{"compound": "magnesium metaphosphate (MgP2O6)", "space_group": "C2/m", "method": "DFT-r2SCAN", "density [g/cm³]": 2.965, "mean distance to the nearest neighbour [Å]": 1.573, "lattice constant a [Å]": 9.926, "lattice constant b [Å]": 3.542, "lattice constant c [Å]": 5.895, "β of the conventional cell [°]": 100.0, "experiment": "MgP2O6 (amorphous): density = 2.43 g/cm³ (melt-quenched glass)"}
{"compound": "Mn3Co3Ni", "space_group": "I4mm", "method": "DFT-PBEsol", "remark": "not the ground state", "density [g/cm³]": 9.371, "mean distance to the nearest neighbour [Å]": 2.379, "lattice constant a [Å]": 2.414, "lattice constant c [Å]": 24.35, "mean distance from the Mn site to its first shell of neighbours [Å]": 2.535}
{"compound": "Cs2LuInI6", "space_group": "P4/mmm", "method": "DFT-HSE06", "remark": "doubtful: it includes the strain energy of another functional's geometry", "formation energy [eV/atom]": -1.4}
{"compound": "InAl5As3P3", "space_group": "P3m1", "system": "under 6 GPa", "method": "DFT-r2SCAN", "volume [Å³/atom]": 21}
{"compound": "Hf2Zr3N4", "space_group": "P-3m1", "system": "-1.5% biaxial strain in the (0001) plane", "method": "r2SCAN-L", "energy relative to the unstrained cell [meV/atom]": 9.010, "mean in-plane stress, positive in tension [GPa]": -7.016}
{"compound": "AgNa2AsS4", "space_group": "Pmn2_1", "method": "MACE-MPA-0 (machine-learned potential)", "shear modulus (Hill average) [GPa]": 5.90, "Young's modulus (Hill average) [GPa]": 16.27, "Poisson's ratio (Hill average)": 0.378, "longitudinal speed of sound in a polycrystal [km/s]": 3.242, "transverse speed of sound in a polycrystal [km/s]": 1.437, "elastic Debye temperature [K]": 163.1}
{"compound": "Cd3GeS3Te", "space_group": "Amm2", "system": "under biaxial strain of -4.5% in the (001) plane, other dimensions fixed", "method": "HLE17", "hole mass (harmonic mean over directions) [m_e]": 0.639}
{"compound": "C18H10Cl2O2S2", "space_group": "P-1", "system": "-3.6% uniaxial strain along [100], other dimensions held", "method": "HSE06+D3(BJ)", "remark": "doubtful", "hole mass (harmonic mean over directions) [m_e]": 6.330}
{"compound": "NiAg2Mn2O6", "space_group": "R3", "system": "under 6 GPa", "method": "DFT-PBEsol", "net magnetic moment [μB/atom]": 0.2}
{"compound": "W4S3Se5", "space_group": "Pm", "method": "rev-vdW-DF2", "hole mass (harmonic mean over directions) [m_e]": 0.815}
{"compound": "Au5Zn4Pb", "space_group": "P4/mmm", "method": "vdW-DF3-opt2", "remark": "doubtful: it includes the strain energy of another functional's geometry", "formation energy [eV/atom]": -0.1}
{"compound": "MnAuPd", "space_group": "I4mm", "method": "DFT-PBEsol", "remark": "not the ground state; without LO-TO splitting", "highest zone-center phonon frequency [cm-1]": 206}
{"compound": "Sr4MgZn3Ge4", "space_group": "C2/m", "method": "DFT-PBEsol", "bulk modulus [GPa]": 47}
{"compound": "Ni5Co2Pt4", "space_group": "Cm", "method": "MACE-MPA-0 (machine-learned potential)", "remark": "without LO-TO splitting", "highest zone-center phonon frequency [cm-1]": 235}
{"compound": "Na5CuN2", "space_group": "I4/mmm", "system": "under 6 GPa", "method": "DFT-r2SCAN", "density of states within about 0.2 eV of the Fermi level [states/eV per atom]": 0.306}
{"compound": "Th2NiSnN2As2", "space_group": "P-4m2", "method": "DFT-HSE06", "remark": "doubtful: it includes the strain energy of another functional's geometry", "formation energy [eV/atom]": -1.1}
{"compound": "La2STeH2", "space_group": "P-3m1", "method": "DFT-PBEsol", "volume [Å³/atom]": 19}
{"compound": "AgCd2SbSe4", "space_group": "Cm", "method": "DFT-HSE06", "volume [Å³/atom]": 29}
{"compound": "UFeGa5", "space_group": "P4/mmm", "method": "MACE-MPA-0 (machine-learned potential)", "volume [Å³/atom]": 18}
{"compound": "rock-salt gallium nitride", "space_group": "Fm-3m", "method": "DFT-r2SCAN", "calculated smallest direct gap [eV]": 3.378, "experiment": "GaN (wurtzite, P63mc): band gap = 3.4 eV (at Γ)"}
{"compound": "In2Si2O7", "space_group": "C2/m", "method": "DFT-HSE06", "calculated band gap [eV]": 4.7}
{"compound": "Mo3Pt3Co2", "space_group": "Pmm2", "method": "PBEsol+DMFT", "largest lasting moment of a d shell in the paramagnet [μB]": 0.755, "largest instantaneous moment of a d shell [μB]": 1.776, "mass enhancement of the quasiparticles": 1.729}
{"compound": "Cd3HgS3Se", "space_group": "P4/mmm", "method": "MS2", "remark": "doubtful: it includes the strain energy of another functional's geometry", "formation energy [eV/atom]": -0.4}
{"compound": "RhCu3Al3", "space_group": "R3m", "method": "DFT-r2SCAN", "volume [Å³/atom]": 13}